First-principles data

- Au3AgIn (P3m1): MACE-MPA-0 (machine-learned potential) lowest optical phonon at the zone centre (negative if imaginary) 43.86 cm⁻¹
- SnZnTe3 (R3m): MACE-MPA-0 (machine-learned potential) lowest optical phonon at the zone centre (negative if imaginary) -32.83 cm⁻¹
- BiAlW (I4mm): PBE lowest optical phonon at the zone centre (negative if imaginary) 113.0 cm⁻¹
- GaIn2Se2S (Cm): SevenNet-l3i5+D3(BJ) (machine-learned potential) lowest optical phonon at the zone centre (negative if imaginary) 32.54 cm⁻¹
- Ge5SSe2Te2 (Cm): PET-OMat-S (machine-learned potential) lowest optical phonon at the zone centre (negative if imaginary) 41.66 cm⁻¹
- IrTiO4 (Cmmm): LDA lowest optical phonon at the zone centre (negative if imaginary) -79.03 cm⁻¹
- CsInI2 (P-3m1): PBE lowest optical phonon at the zone centre (negative if imaginary) 23.70 cm⁻¹
- hafnium germanate (Cmmm): MACE-MPA-0+D3(BJ) (machine-learned potential) lowest optical phonon at the zone centre (negative if imaginary) 121.3 cm⁻¹
- Ti5Te2Se2 (C2/m): PET-OMat-S (machine-learned potential) lowest optical phonon at the zone centre (negative if imaginary) 85.89 cm⁻¹
- AlNiReLu (F-43m): PET-OMat-S (machine-learned potential) lowest optical phonon at the zone centre (negative if imaginary) 128.4 cm⁻¹
- Si3GeSn2 (Imm2): PBEsol lowest optical phonon at the zone centre (negative if imaginary) 56.90 cm⁻¹
- CuAgTi2 (P4mm): EAM (force field) (remark: doubtful: it relaxed to a cell whose proportions differ from the given one's by over 8%) lowest optical phonon at the zone centre (negative if imaginary) 128.8 cm⁻¹